First-principles data

compound & symmetry & functional & result \\
\hline
tetragonal V2CrSi & P42/mmc & DFT (r2SCAN) & electrons per atom (filled shells, V 3d) 4.0; band centre from the Fermi level (filled shells, V 3d) -1.69 eV; electrons per atom (filled shells, Cr 3d) 5.2; band centre from the Fermi level (filled shells, Cr 3d) -1.89 eV; electrons per atom (filled shells, Si 3p) 3.1; band centre from the Fermi level (filled shells, Si 3p) -3.70 eV \\
Sm4Pd4Si3 & C2/c & DFT (r2SCAN) & plasma frequency 1.96 eV; rms Fermi velocity 2.43 ×10⁵ m/s; resistivity times mean free path 34.2 ×10⁻¹⁶ Ω m²; lowest plasma frequency 1.68 eV; highest plasma frequency 2.31 eV; resistivity times mean free path along best axis 27.0 ×10⁻¹⁶ Ω m² \\
orthorhombic SrSb2S4 & Cmcm & r²SCAN+rVV10 & mean electron effective mass 0.25 electron masses \\
rhombohedral YRh4Ga3 & R-3m & DFT (r2SCAN) & electrons per atom (filled shells, Y 4d) 2.1; band centre from the Fermi level (filled shells, Y 4d) -3.30 eV; electrons per atom (filled shells, Rh 4d) 8.4; band centre from the Fermi level (filled shells, Rh 4d) -2.81 eV; electrons per atom (filled shells, Ga 4s) 1.0; band centre from the Fermi level (filled shells, Ga 4s) -7.62 eV \\
trigonal LiCdSBr & P3m1 & r²SCAN+rVV10 & field gradient Vzz (S) -6.64 ×10²¹ V/m²; field gradient's asymmetry (S) 0.00; quadrupole coupling size (S) 11.1 MHz; highest NQR line (S) 5.57 MHz; field gradient Vzz (Br) 7.97 ×10²¹ V/m²; field gradient's asymmetry (Br) 0.00 \\
hexagonal BaGa4O7 & P63/m & DFT (r2SCAN) & r2SCAN gap without the coupling 3.82 eV \\
monoclinic SnSbF5 & Cc & DFT (r2SCAN) & energy above hull 33 meV/atom; cohesive energy 3.88 eV/atom; density 4.68 g/cm³; formation energy with spin-orbit coupling -2.409 eV/atom \\
tetragonal ordered PbTe0.8Se0.2 & I4/mmm & r²SCAN+rVV10 & electron density of states mass 0.63 m_e; effective density of conduction states at 300 K 1.3e+19 per cm³; distance to the next conduction band 0.37 eV; hole mass 0.16 m_e; hole density of states mass 0.52 m_e; effective density of valence states at 300 K 9.5e+18 per cm³ \\